Computed values

Calculations on the W-Mo compound W$_{2}$Mo$_{13}$ (space group P$\bar{1}$, triclinic) with PBEsol yield a density of states within about 0.4 eV of the Fermi level of 0.619 states/eV per atom, a shear modulus (Hill average) of 130.8 GPa, a Young's modulus (Hill average) of 340.5 GPa, a Poisson's ratio (Hill average) of 0.302, a longitudinal speed of sound in a polycrystal of 6.293 km/s and a transverse speed of sound in a polycrystal of 3.353 km/s.
Calculations on the (001) surface of NaCoF3 (space group Pnma) (10.7 Å film) with r2SCAN (remark: not the ground state) yield a largest spin moment on one atom of 2.704 μB.
With LDA, we obtain for Al replacing Ga (next to 1 Ga and 3 Se) in InGa$_{3}$Se$_{2}$S$_{2}$ (space group P$\bar{3}$m1, trigonal) (1 in every 18 substituted) a calculated widest gap near the Fermi level of 0.765 eV and a calculated gap between filled and empty levels of 0.765 eV.
With r2SCAN+rVV10, we obtain for Ru replacing Re in cesium rhenium oxide (Cs$_{3}$ReO$_{4}$) (space group Imm2, orthorhombic) (1 in every 4 substituted) a net spin moment of the cell of 1 μB and a largest spin moment on one atom of 0.515 μB.
With r2SCAN+D3(BJ)-ATM, we obtain for a neutral native Cu interstitial in strontium calcium copper fluoride (SrCa$_{2}$CuF$_{8}$) (space group P$\bar{1}$, triclinic) (36-site supercell) a calculated widest gap near the Fermi level of 2.400 eV and a calculated gap between filled and empty levels of 0.037 eV.
With r2SCAN+rVV10, we obtain for manganese vanadium tin selenide (MnVSn$_{2}$Se$_{8}$) (space group P$\bar{1}$, triclinic) (remark: not the ground state) a density of 5.741 g/cm³, a mean distance to the nearest neighbour of 2.559 Å, a lattice constant a of 6.875 Å, a lattice constant b of 6.985 Å, a lattice constant c of 7.437 Å and a mean distance from Mn to its 6 nearest neighbours of 2.536 Å.
Calculations on Mg6SSe5 (space group C2/m) with r2SCAN yield a volume of 20.0 Å³/atom.
With r2SCAN, we obtain for Ca2LaNbO6 (space group C2/m) a calculated band gap of 3.48 eV.
Calculations on a neutral Mn-on-Ge antisite defect in YMnGeO$_{5}$ (space group P$\bar{1}$, triclinic) (32-site supercell, all Δμ = 0 relative to the elemental phases) with HSE06 (remark: doubtful: it includes the strain energy of another functional's geometry) yield a formation energy of 1.63 eV.
Calculations on a (11$\bar{2}$0) slab of calcium magnesium oxide (Ca$_{2}$MgO$_{3}$) (space group P$\bar{3}$m1, trigonal) (d$_{slab}$ = 6.5 Å) with r2SCAN yield an electron affinity of 1.21 eV.
With AM05, we obtain for a (11$\bar{2}$0) slab of LiNbO3-type LiReO$_{3}$ (d$_{slab}$ = 7.6 Å) (remark: doubtful: it includes the strain energy of another functional's geometry) a surface energy of 1.32 J/m2.
With HSEsol+SOC, we obtain for a (001) slab of Zr-Ni-Cu compound Zr$_{2}$NiCu (space group P2$_{1}$/m, monoclinic) (d$_{slab}$ = 11.9 Å) a work function of 2.98 eV.
Calculations on a (11-20) film of Y3C2 (about 7 Å thick) with rVV10 yield a work function of 2.86 eV.
Calculations on the (100) surface of YZnGa3 (space group I4mm) (8.3 Å film) with LDA (remark: doubtful: it includes the strain energy of another functional's geometry) yield a surface energy of 1.06 J/m2.
With TM, we obtain for LaHfSbO$_{6}$ (space group P312, trigonal) (remark: doubtful: it includes the strain energy of another functional's geometry) a formation energy of -2.86 eV/atom.
Calculations on a (100) slab of ordered GaAs$_{0.4}$Sb$_{0.6}$ (space group I$\bar{4}$m2, tetragonal) (d$_{slab}$ = 4.2 Å) with PBEsol yield an ionization potential of 4.74 eV.